| compound | symmetry | case | functional | computed band-gap energy [eV] | experiment |
|---|---|---|---|---|---|
| C2SiSn | No. 160 | - | HSE | 1.70 | - |
| PtYZn | No. 107 | (110) facet, 9.9 Å thick film | GGA-PBEsol | 0.00 | - |
| indium monoarsenide | - | slab cut parallel to the (110) plane, ≈9 Å thick, As → P substitution at the outermost As sites | HSE06@PBE | 1.43 | - |
| AlAsIn2Sb2 | No. 44 | (010) facet, 6.6 Å thick film | r²SCAN | 0.43 | - |
| barium tin tetrafluoride | No. 129 | 2D form, 2-layer-thick film | HSE06@PBE | 4.34 | - |
| BCa3N3 | No. 123 | (110) facet, 5.0 Å thick film | GGA-PBEsol | 0.91 | - |
| GePd3Si3Ti | No. 6 | - | GGA-PBEsol | 0.00 | - |
| CdSeTeZn | No. 25 | - | HSE | 1.38 | - |
| GaInSe2 | No. 160 | 2D form, 2-layer-thick film | PBE0@PBE | 2.28 | - |
| cuprite (red copper oxide) | - | (111) facet, 9.9 Å thick film | LDA | 0.50 | bulk Cu2O (cuprite, Pn-3m): band gap 2.1 eV |
| CuLaOSb | No. 129 | (100) facet, 8.2 Å thick film | PW91 | 0.00 | - |
| zinc telluride | - | (110) facet, 13.0 Å thick film | GGA-PBE | 1.78 | bulk ZnTe (sphalerite, F-43m): band gap 2.25 eV (at Γ) |
| BrNaO3 | No. 198 | (001) facet, 10.0 Å thick film | GGA-PBEsol | 4.33 | bulk BrNaO3 (P213): optical gap 4.85 eV (single crystal, fundamental absorption, indirect transitions, optical absorption) |
| HfO2 | - | (100) film, about 7 Å thick, with S for the outermost O | revPBE | 0.00 | - |
| TiVCN | P4/mmm | (110) surface, 6.2 Å film | r2SCAN+rVV10 | 0.00 | - |
| zinc-blende SiSn | - | - | HSE06@PBE | 1.07 | - |